First-principles data

compound & case & method & spin density integrated over the atom's Voronoi cell [electrons] \\
\hline
c-silicon & Al at a substitutional site complexed with Ni in an interstitial position, charge 0, spin 1/2, about Cs symmetry, nucleus: Si with 1 Ni at 2.32 Å and 4 Si at 2.35 to 2.45 Å, 2.32 Å from the atom with the most spin & PBEsol on HSE06 geometries & 0.050 \\